Task: estimate the r2SCAN result for a Zn atom (bonded to 5 O; 4.00 Å from the defect) at an O vacancy (charge +2; the missing O was bonded to 1 Ga and 2 Zn; nearest metals Ga at 2.4 Å, Zn at 2.7 Å, Zn at 2.7 Å, Zn at 2.7 Å and Zn at 2.8 Å) in amorphous gallium zinc oxide with an atomic Ga:Zn ratio of 1:5 (remark: such values missed their lab check; a learned potential made the glass).
Answer: C_Q(⁶⁷Zn) -20.6 MHz and electric field gradient asymmetry parameter 0.59

Task: estimate the HSE06 on r²SCAN geometries result for a Zn atom (bonded to 4 O; 2.86 Å from the defect) at an O vacancy holding two H (charge 0; as two H on metals; the missing O was bonded to 2 Ga and 1 Zn; nearest metals Ga at 1.7 Å, Ga at 2.0 Å, Zn at 2.4 Å, Zn at 3.0 Å and Zn at 3.3 Å) in amorphous gallium zinc oxide with an atomic Ga:Zn ratio of 1:1 (remark: such values missed their lab check; a learned potential made the glass).
Answer: C_Q(⁶⁷Zn) 23.1 MHz

Q: What does LAK on r²SCAN geometries give for a Zn atom (bonded to 4 O; 2.55 Å from the defect) (the lower in coupling of 2 such) at interstitial H (charge -1; as a hydroxyl; nearest metals Zn at 2.6 Å, Zn at 2.6 Å, In at 2.6 Å, In at 2.8 Å and In at 2.8 Å) in a-InGaZnO (In:Ga:Zn = 2:1:3) (remark: such values missed their lab check; a learned potential made the glass; it may ionize in a larger cell; metals trap two of the electrons, and in HSE06 such forms are almost never as stable as charge +1; includes a lasting rearrangement of the glass; the sign means little, as η is near 1)?
A: The C_Q(⁶⁷Zn) is -13.4 MHz.

Q: What does HSE06 on r²SCAN geometries give for a Zn atom (bonded to 4 O at 1.92 to 2.08 Å) in a-InGaZnO (In:Ga:Zn = 1:3:6) (pristine structure from quench run 5) (remark: such values missed their lab check; a learned potential made the glass)?
A: The C_Q(⁶⁷Zn) is 22.6 MHz.

Task: estimate the LAK on r²SCAN geometries result for a Zn atom (with a share of the trapped electrons; neighbours O at 2.02, 2.07 and 2.17 Å; nearest metal Zn at 2.40 Å; 3.74 Å from the defect) at interstitial H (charge -1; as a hydroxyl; nearest metals Ga at 2.4 Å, Ga at 2.5 Å, Zn at 2.8 Å, Ga at 2.8 Å and Zn at 3.3 Å) in amorphous gallium zinc oxide with an atomic Ga:Zn ratio of 1:2 (remark: such values missed their lab check; a learned potential made the glass; it may ionize in a larger cell; metals trap two of the electrons, and in HSE06 such forms are almost never as stable as charge +1; includes a lasting rearrangement of the glass; the sign means little, as η is near 1).
Answer: C_Q(⁶⁷Zn) 17.3 MHz and electric field gradient asymmetry parameter 0.91

Q: What does HSE06 on r²SCAN geometries give for a Zn atom (bonded to 4 O; 2.66 Å from the defect) at interstitial H (charge +1; as a hydroxyl; nearest metals Zn at 2.2 Å, Zn at 2.3 Å, Zn at 2.5 Å, Zn at 2.7 Å and Zn at 2.7 Å) in amorphous indium zinc oxide with an atomic In:Zn ratio of 1:3 (remark: such values missed their lab check; a learned potential made the glass)?
A: The C_Q(⁶⁷Zn) is 21.7 MHz.

Q: What does r2SCAN give for a Zn atom (bonded to 5 O at 1.90 to 2.44 Å) in amorphous In-Zn oxide (In:Zn = 1:2) (defect-free, quenched sample 7) (remark: such values missed their lab check; a learned potential made the glass)?
A: The C_Q(⁶⁷Zn) is -14.4 MHz and the electric field gradient asymmetry parameter is 0.73.